crystal & space group & system & theory & remark & result \\
\hline
H$_{3}$O⁺-assisted hydrolytic B–F bond scission in aqueous [BF$_{3}$–F]⁻ & - & 1 M etchant, +3 explicit H2O, direct reaction, no adduct formed & ωB97M-V/SMD//B3LYP-D4 & this method missed its lab check; the change with temperature is unreliable & Gibbs free energy barrier at 80 °C (largest rise from the reactants or any preceding minimum) 127.2 kJ/mol; per-bond log10 TST rate (rate in s⁻¹) for 1 M etchant at T = 80 °C -5.9; Gibbs free energy barrier at 160 °C (largest rise from the reactants or any preceding minimum) 138.4 kJ/mol; per-bond log10 TST rate (rate in s⁻¹) for 1 M etchant at T = 160 °C -3.7 \\
isolated slab with 6 metal-atom layers built from bulk antipolar Pbca Hf$_{0.5}$Zr$_{0.5}$O$_{2}$ in the (100) orientation & - & Miller indices referred to a 10.0 × 5.2 × 5.1 Å cell, alternating Hf and Zr planes, 3 H$_{2}$O adsorbed per 27 Å² cell on each surface & one-shot HSE06 on r2SCAN+rVV10 orbitals and geometries & not checked against measurements; some molecules are loosely bound and turn easily; sensitive to the arrangement of H; the k-mesh can miss a band edge & ionisation energy on the higher-vacuum-level side 8.65 eV; IP (surface with the lower vacuum level) 7.26 eV; electron affinity E$_{ea}$ of the termination with the higher vacuum energy 2.80 eV; electron affinity (EA) on the lower-vacuum-level side 1.42 eV; calculated bandgap (counting any surface states) 5.8 eV \\
potassium interstitial in amorphous Y$_{2}$O$_{3}$ & - & q = +1, mean over supercells & r²SCAN & not checked against measurements; a learned potential made the glass & migration barrier over 10 Å from the lowest-energy site 3.45 eV \\
a-TiO$_{2}$ (4.1 OH/nm²) & - & reaction O-H* + MoO2Cl2 → O-MoO2Cl* + HCl at a full inhibitor layer of acetylacetone (enol) (bound by Hacac + OH* → C5H7O2* + H2O; 2.0 per nm²), less one molecule per cell,, 1.46 nm² supercell & ωB97M-V//r2SCAN+rVV10 & not checked against measurements; from a constrained structure, not a true saddle; one patch of a glass that a learned potential made & transition-state energy relative to the separated reactants -0.40 eV; E$_{a}$ from the adsorbed state 0.68 eV; transition-state destabilization by the inhibitor (positive if raised), inhibited minus uninhibited surface at their respective best sites 0.38 eV \\
interstitial O in amorphous Ga-Zn oxide (Ga:Zn = 2:1) & - & at a site where it rests at charge 0 as a peroxide ion, with O bonded to Ga at 1.92 Å, Zn at 1.96 Å, and O bonded to Ga at 1.87 Å & DD-PBE0 & a learned potential made the glass; not checked against measurements, and a related check on crystals missed; one site in one model & (0/2−) defect level below the bottom of the conduction band 2.43 eV; (0/2−) defect level above the top of the valence band 1.66 eV \\
monoclinic ZrO$_{2}$ & - & S$_\text{O}$, oxygen site having 3 zirconium neighbours, mean distance 2.09 Å, excess of spin-up over spin-down worth 1 μB at charge +3 and 0 μB at charge +2, charge +2 relaxed to a metastable form & HSE & it has rearranged away from the named sites; one charge is never the lowest (negative U); the host also self-traps holes; such barriers missed their lab check, and real ones can be far lower & classical hole-capture energy barrier from the crossing of the configuration-coordinate curves, initial charge +2 0.00 eV; Marcus barrier for hole capture in charge state +2 0.00 eV \\
Ni$_{2}$Si & No. 62 & (010) slab, axes: 5.0 × 3.7 × 7.0 Å & optB88-vdW//rev-vdW-DF2 & not checked against measurements & surface energy per unit area 2.0 J m⁻² \\
gas-phase ion-pair production with cation rearrangement (e⁻ + CF$_{3}$CO → CF$_{3}$C⁺ + O⁻ + e⁻) & - & parent molecule: trifluoroacetyl radical & r2SCAN-D4//ωB97X-D3(BJ) & not checked against measurements & thermodynamic threshold energy at 0 K 15.02 eV \\
bare NiAl(110) & - & surface Al atom (bonded to 6 Ni and 2 Al, and to F and C of the adsorbate; 0.5 Å above the adsorbate-free surface's top heavy atom) beside reacted CF (split into C (on Al and Ni) and F (on Al)), coverage 1.08 per nm² & RPBE ΔSCF on r2SCAN+rVV10 geometries & its lab check passed, but had no case like this; other products may be lower & Al 2p3/2 binding energy shift relative to the substrate peak 0.39 eV \\
homogeneous gas reaction in which ZrCl$_{4}$ and SiH$_{2}$I$_{2}$ swap ligands to yield ZrCl$_{3}$I and SiH$_{2}$ClI & - & - & PBE0-D3(BJ)//ωB97X-D3(BJ) & not checked against measurements & enthalpy of reaction at 298 K 1.5 kJ/mol \\
a-SiO$_{2}$ (4.1 OH/nm²) & - & reacted SiMe3(NEt2) (turned into C7H20NSi (with H from the slab, with no bond to the surface)), surface coverage 0.69 nm⁻² & r2SCAN on r2SCAN+rVV10 geometries & one small patch, and a learned potential made the glass; the surface is metastable, as it has a lower form; other products may be lower & vacuum-level shift upon adsorption (vs. the adsorbate-free surface) -1.08 eV \\
bare (111)-oriented aluminum surface & - & surface Al atom (bonded to 7 Al, and to O and Mo of the adsorbate; 0.1 Å below the adsorbate-free surface's top heavy atom; one of 2 alike) beside reacted MoO2Cl2 (split into ClMo (on Al), 2 × O (on Al) and Cl (on Al)), surface coverage 0.91 nm⁻² & r2SCAN+rVV10 & other products may be lower & minimum bond distance r$_{min}$(Al–Al) 2.71 angstrom; longest Al–Al bond length 2.89 angstrom; Al–O(ads) bond length 1.92 angstrom; Al–Mo(ads) bond length 2.47 angstrom \\
Al$_{3}$V & No. 139 & Va$_\text{V}$, Strukturbericht D0_22 & PBEsol + transition-state theory with r2SCAN vibrations & the same calculation in r2SCAN missed its lab check on diffusion in compounds; uses lower magnetic states in which it wasn't relaxed & lg D of the defect itself, ⊥ c, 300 °C, D in cm² s⁻¹ -32.3 \\
amorphous mixed oxide of indium, gallium and zinc in the atomic proportions 4:2:3 & - & O atom (bonded to 1 In and 2 Ga; 2.75 Å from the defect) at interstitial H (charge -1; as a hydroxyl; nearest metals Ga at 2.2 Å, Zn at 2.2 Å, Ga at 2.5 Å, Zn at 2.6 Å and In at 3.1 Å) & r²SCAN & not checked against measurements; a learned potential made the glass; metals trap two of the electrons, and in HSE06 such forms are almost never as stable as charge +1; includes a lasting rearrangement of the glass; without the cell's charged background, about 0.2 eV higher per unit of positive charge; with the core hole its sign may differ & initial-state oxygen 1s core-electron binding energy minus its mean value in the film without defects 0.34 eV; O 1s binding energy shift in the initial-state approximation, relative to the same atom without the defect -0.27 eV \\
NiPdSi & P-62m & r2SCAN structure & HSE & - & ballistic-limit conductance per cross-sectional area, current crossing the (0001) plane 0.468 ×10¹⁵ S/m²; ballistic-limit conductance per cross-sectional area, current crossing the (10$\bar{1}$0) plane 0.351 ×10¹⁵ S/m²; ballistic-limit conductance per cross-sectional area, current crossing the (11$\bar{2}$0) plane 0.360 ×10¹⁵ S/m²; ballistic-limit conductance per cross-sectional area, current crossing the (10$\bar{1}$1) plane 0.430 ×10¹⁵ S/m² \\
amorphous phase of Ga$_{2}$O$_{3}$ & - & reaction Ga-O + H2O → Ga-OH + H-O of one molecule with one Ga-O bond, scission of a representative 1.84 Å bond, with 4 O around the attacked gallium and 3 Ga around the leaving oxygen, whose other bonds lie 114° and 114° from it & rev-vdW-DF2 on r2SCAN+rVV10 geometries & not checked against measurements; a learned potential made the glass; other bonds change too; the search is unsure in glasses with a metal & energy of the pre-reaction complex relative to the gas-phase molecule and the bare glass 0.58 eV \\
otherwise hydrogen-terminated Si(110) surface & - & reaction H2Se(g) → SeH* + H* (dissociative adsorption) at two bonded surface atoms (bare Si and bare Si), 1.25 nm² surface cell & rev-vdW-DF2//r2SCAN+rVV10 & r2SCAN+rVV10 missed its lab check on barriers & activation barrier from the adsorbed state 0.06 eV; transition-state energy relative to the separated reactants -0.73 eV; backward reaction barrier 1.91 eV \\
the aqueous cleavage of the Si-O bond of SiH2(OH)-OSiH3 (a cluster model of hydrogen silsesquioxane) by acid hydrolysis with H3O⁺ & - & 3 further explicit waters, etchant at 1 mol/L, associative path & LC-ωPBE-D3(BJ)/SMD//B3LYP-D4 & this method missed its lab check; in ωB97M-V/SMD it lies below a neighboring minimum, so is no barrier from that side; probably too high, as the hydronium must stay beside the bond & ΔG at 25 °C from the separated reactants to the first transition state (Si–O bond formation with hydrogen transfer) 79.2 kJ/mol; Gibbs free energy of TS2 (Si–O bond cleavage with H transfer) relative to the separated reactants at 25 °C 75.4 kJ/mol \\
amorphous In-Ga-Zn oxide (In:Ga:Zn = 2:1:2) & - & Zn atom (bonded to 4 O; 3.15 Å from the defect) at interstitial H (charge +1; as a hydroxyl; nearest metals Zn at 2.4 Å, In at 2.5 Å, Ga at 2.5 Å, Ga at 2.5 Å and Zn at 2.6 Å) & r²SCAN & such values missed their lab check; a learned potential made the glass & C_Q(⁶⁷Zn) 32.8 MHz; EFG tensor asymmetry 0.46 \\
gas-phase reaction MoCl5 + SiH3NHSiH3 → Mo(N(SiH3)2)Cl4 + HCl & - & second reactant: a molecular model of an imide bridge; surface modeled: silicon nitride & ωB97X-D3(BJ) (ωB97X-V for some structures) & - & ΔS‡(298 K, 1 bar) relative to separated reactants on the doublet surface -205.5 J/(mol K); vibrational zero-point component of Δ‡H on the doublet PES referenced to the separated reactants -8.0 kJ/mol \\
the gas-phase reaction CH3CHCHCCH → CH3CHCCCH + H & - & - & RPBE//PBE0-D3(BJ) & not checked against measurements & reaction enthalpy at 298 K 375.3 kJ/mol \\
stack of α-In2Se3-type In2S3 (fourfold side up), α-In2Se3-type In2S3 (fourfold side down) and α-In2Se3-type In2S3 (fourfold side down) (bottom to top) in AcBbA BcCaB CaAbC stacking & - & site order: bottom to top, uppercase = anion & r2SCAN+rVV10 & not checked against measurements & cell parameter a (kept at the isolated-layer value) 3.868 angstrom; magnitude of the electrostatic potential step across a lone α-In2Se3-type In2S3 layer on this lattice 1.64 V \\
electron-impact fragmentation of HOCH$_{2}$CH$_{2}$OH gas into the cation HOCHCH$_{2}$OH⁺ and the atomic anion H⁻ & - & parent molecule: ethylene glycol & PBE0-D3(BJ)//ωB97X-D3(BJ) & not checked against measurements & thermodynamic threshold energy at 0 K 9.90 eV \\
electron-impact fragmentation of HNO gas into the cation NH⁺ and the atomic anion O⁻ & - & - & ωB97M-V//ωB97X-D3(BJ) & not checked against measurements; a ground state's spin is unsure & thermodynamic threshold energy at 0 K 17.07 eV \\